First-principles data

Compound & Space group & Case & Method & Remark & Result \\
\hline
GaInO$_4$Zn & P2/m & Zn$_{\mathrm{In}}$ center, Ga and Zn ordered in rows, charge +1, spin 1, on the In site with 6 O at a mean 2.19 Å, about Cs symmetry, nucleus: Zn with 4 O at 1.95 to 2.06 Å, 2.06 Å from the atom with the most spin, mean of 2 alike & HSE06 & the isotropic part lacks core polarization & isotropic part of the zinc-67 hyperfine coupling -18.1 MHz; ⁶⁷Zn dipolar hyperfine coupling T (A∥ = a$_{iso}$ + 2T) 2.65 MHz \\
CH$_2$N$_5$⁻ anion in water & - & singlet; ligand, in any protonation state: 5-aminotetrazolate & B3LYP-D4/C-PCM with no outer waters & - & highest harmonic frequency 3639 cm^-1 \\
amorphous form of In$_2$O$_3$ & - & O atom (bonded to 3 In; 3.00 Å from the defect) at an O vacancy holding one H (charge +1; as H on metal; the missing O was bonded to 3 In; nearest metals In at 2.0 Å, In at 2.2 Å, In at 2.5 Å, In at 3.2 Å and In at 3.7 Å) & r²SCAN & such values missed their lab check; a learned potential made the glass & nuclear quadrupole coupling constant C_Q of ¹⁷O 4.88 MHz; electric field gradient asymmetry parameter 0.39 \\
[As(C$_4$H$_3$O$_6$)(OH)$_3$]⁻(aq) & - & octahedral, singlet, ligand bound by 2 alcohol O and 1 carboxyl O, protonated at carboxyl O; ligand, in any protonation state: L-tartrate & B3LYP-D4/C-PCM with no outer waters & - & highest harmonic frequency 3772 cm^-1 \\
alpha-Al2O3 & R-3c & P on Al's site, charge -3, spin 1/2, about C1 symmetry, nucleus: O with 4 Al at 1.79 to 2.02 Å, 2.78 Å from the atom with the most spin & r2SCAN on HSE06 geometries & this charge is never the stable one; in a test radical the isotropic part was over 25% off the all-electron value & isotropic hyperfine parameter a for ¹⁷O -26.9 MHz; ¹⁷O axial hyperfine parameter b with A∥ = a + 2b -5.20 MHz \\
hydroxylated monoclinic ZrO$_2$(-111) with 4.5 bridging OH nm⁻² & - & tetrakis(dimethylamido)hafnium adsorbed on a full inhibitor layer of acetic acid (bound by AcOH + OH* → C2H3O2* + H2O; 4.5 per nm²), less one molecule per cell,, supercell area of 1.33 nm² & transition-state theory on ωB97M-V//r2SCAN+rVV10 & not checked against measurements; with estimated vibrations & log10 of the first-order rate constant for molecular desorption in s⁻¹ at 150 °C 12.2 \\
B$_2$Co$_2$Y & I4/mmm & - & r2SCAN with spin–orbit coupling & not checked against measurements & total Fermi surface area, summed over both spins 21.3 Å⁻²; average Fermi velocity 5.50 ×10⁵ m/s; electronic density of states at the Fermi energy, N(E$_F$) 0.294 states/(eV atom) \\
SiMe3(NMe2) adsorbed on Si(111), with one H on each top Si atom & - & associative (non-dissociative) adsorption at 0.87 nm⁻² & CCSD(T)-corrected RPA+rSE//r2SCAN+rVV10 & not checked against measurements & E$_{ad}$ (negative values indicate attraction to the surface) -0.36 eV \\
CSi & P6$_3$mc & substitutional B on the C site at a pure-edge threading dislocation (b = a), 4H stacking, [0001] line with b = 1/3⟨11-20⟩, glide on (1-100), lowest-energy reconstruction found for the core, single defect per 10.1 Å length of dislocation & dielectric-dependent r2SCAN hybrid on r2SCAN geometries & the same calculation in r2SCAN missed its lab check in Si; may not be converged with the cell's size; a better reconstructed core would probably bind less & defect–dislocation binding energy at midgap E$_F$, q = 0 at the core and q = -1 in the bulk, positive for attraction 3.30 eV \\
reaction RuCp2* → Ru(Cp)* + (Cp)* on Ru(0001) & - & - & RPBE//rev-vdW-DF2 & the saddle is mainly another motion than the bond's breaking & transition-state energy relative to the gas-phase reactant 1.76 eV \\
amorphous Si$_3$N$_4$ surface with 4.3 NH$_2$ nm⁻² and 4.3 NH nm⁻² & - & reaction WF6 → WF5* + F* at a full inhibitor layer of acetylacetone (enol) (bound by Hacac + NH2* → C5H7O2* + NH3; 3.4 per nm²), A = 1.16 nm², P = 10 Pa & transition-state theory on rev-vdW-DF2//r2SCAN+rVV10 & not checked against measurements; from a constrained structure, not a true saddle; its edge-sharing tetrahedra may be unusually reactive; one patch of a glass that a learned potential made; the slab has a lower form; with estimated vibrations & lg(k$_{rev}$/s⁻¹), T = 400 °C 6.3 \\
transition state in the aqueous cleavage of the Sn-N bond of Sn(OH)3-NHSn(OH)3 (a cluster model of the oxidised surface of a nitride of Sn) by OH⁻ & - & 3 further explicit waters, etchant at 1 mol/L, hydrolysis; at this point: Sn-N breaks & B3LYP-D4/C-PCM & - & Sn-N bond distance (bond to the leaving group) 3.363 Å; imaginary frequency magnitude 85 cm^-1 \\